First-principles data

[GGA-PBE] MnFe2Pt3Ni6 (space group No. 25), sheared by +1.5% between the [001] and [100] axes: magnetic moment per atom = 1.21 μB per atom
[PET-OMat-S+D3(BJ) (machine-learned potential)] wurtzite indium(III) antimonide: minimum optical phonon frequency ω_min at the Γ point (imaginary modes negative) = 20.92 1/cm